DFT results

hexagonal SnSi2C3 (space group P6_3mc) was studied in GGA-PBEsol (remark: without LO-TO splitting), where its highest-frequency Γ mode without LO–TO splitting equals 909 cm-1.